Computed values

The (010) surface of MnB<sub>4</sub> in Pnnm, orthorhombic (film thickness 13.3 Å) was studied in HSE, where its magnetization M equals 0.21 μ_B/atom.

Within GGA-PBEsol, the (010) surface of EuIrSn2 in Cmcm (16.5 Å film) is found to have a magnetization M of 1.71 μ_B/atom.

The (001) surface of TiPd<sub>4</sub>Ni<sub>3</sub>Ge<sub>4</sub> in P-42m, tetragonal (film thickness 19.2 Å) was studied in HISS, where its magnetization M equals 0.21 μ_B/atom.

The (100) surface of Fe<sub>2</sub>Pt<sub>3</sub> in Fdd2, orthorhombic (film thickness 4.6 Å) was studied in GGA-PBEsol, where its magnetization M equals 1.52 μ_B/atom.

The (001) surface of TiVO<sub>4</sub> in P2<sub>1</sub>/m, monoclinic (film thickness 17.9 Å) was studied in HSE, where its magnetization M equals 0.17 μ_B/atom.

The (101) surface of Tl<sub>2</sub>MnCl<sub>2</sub>Br<sub>4</sub> in I4/mmm, tetragonal (film thickness 5.7 Å) was studied in PBEsol+SOC, where its magnetization M equals 0.33 μ_B/atom.

Within r2SCAN-L, UPt<sub>5</sub> in F-43m, cubic is found to have a magnetization M of 0.12 μ_B/atom.

A (101)-oriented slab of EuAgSeF (roughly 11 Å in thickness, outermost Se sites occupied by Te) was studied in HSE12s, where its magnetization M equals 1.75 μ_B/atom.

Within vdW-DF-cx, the (11-20) surface of CrWN<sub>2</sub> in R3m, rhombohedral (film thickness 4.3 Å) (remark: not the ground state) is found to have a magnetization M of 0.69 μ_B/atom.

Within HSE, the (0001) surface of Rh<sub>7</sub>Co<sub>2</sub> in P-31m, trigonal (film thickness 12.8 Å) (remark: not the ground state) is found to have a magnetization M of 0.82 μ_B/atom.

Within TM, a sheet of Fe3GeTe2 in P63/mmc (1 layer) is found to have a magnetization M of 1.08 μ_B/atom.

Within GGA-PBEsol, Ru<sub>5</sub>Co<sub>3</sub> in P3m1, trigonal is found to have a magnetization M of 0.43 μ_B/atom.

The (110) surface of MnRu<sub>2</sub>As in Fm-3m, cubic (film thickness 6.3 Å) was studied in r²SCAN, where its magnetization M equals 0.88 μ_B/atom.

The (010) surface of MoGaO<sub>3</sub> in C2/c, monoclinic (film thickness 9.1 Å) was studied in r2SCAN+rVV10 (remark: not the ground state; doubtful: the run may have ended in a false, metastable or unconverged electronic or spin state), where its magnetization M equals 0.30 μ_B/atom.

The (10-10) surface of Fe<sub>2</sub>Si in P-62m, hexagonal (film thickness 16.7 Å) was studied in GGA-PBEsol, where its magnetization M equals 1.29 μ_B/atom.

The (110) surface of IrCo2Al in P4/mmm (3.7 Å film) was studied in HSE, where its magnetization M equals 1.18 μ_B/atom.